DFT results

crystal	symmetry	system	method	remark	result	measured
MoSeTe	P63mc, no. 186	Bi_Te center, substituted fraction x = 1/8	MACE-MPA-0 (machine-learned potential)	doubtful: it includes the strain energy of another functional's geometry	substitution energy 1.1 eV	-
diamond-cubic Ge	Fd-3m	-	DFT (PBE)	-	K0 60 GPa	bulk modulus = 75 GPa (4-coordinated)
SnSi5	P21/m, no. 11	-	PET-MAD-S 1.6 (machine-learned potential)	-	atomic volume 22 Å3/atom	-
FeCo3B2	Fmm2, no. 42	-	PET-OMat-S (machine-learned potential)	-	atomic volume 9 Å3/atom	-
BiBr3	P-31m, no. 162	two-dimensional crystal, 2L	vdW-DF-cx	-	CBM depth below vacuum 4.4 eV	-
Ga2TeSe	R3m	sheet, 1 layer	PBEsol+D3(BJ)	doubtful	ionisation energy 5.1 eV	-
ordered Sn0.5Ge0.5S	Pmc21, no. 26	two-dimensional crystal, 1 monolayer	DFT-LDA	doubtful	CBM depth below vacuum 3.9 eV	-
Mg4HfTiO8	C2/m	neutral H interstitial, 28-atom cell, from the pure elements	DFT (PBE)	doubtful: it includes the strain energy of another functional's geometry	ΔEf 1.2 eV	-
VSn2S6	C2/m	sheet, 1 layer	r²SCAN+rVV10	-	DOS within ~0.2 eV of EF 0.111 states/eV per atom; near-EF spin polarization 96.95 %; largest local magnetic moment (spin contribution) 1.120 μB	-
WMoGe2Si2	P4mm	V substituting for W, 1 in 4	DFT (PBE)	-	cell length a 3.273 Å; c-axis lattice parameter 8.085 Å; doped-site bond distance d_avg, averaged over the 10 nearest neighbours 2.654 Å; volume change per atom -0.556 %	-
YSc3Pt4Bi4	P-43m, no. 215	-	r2SCAN meta-GGA	-	vt (polycrystal) 2.085 km s⁻¹; θD from the mean sound velocity 242.8 K	-
Ti3VO8	Cm, no. 8	-	r2SCAN meta-GGA	-	largest local magnetic moment (spin contribution) 0.979 μB	-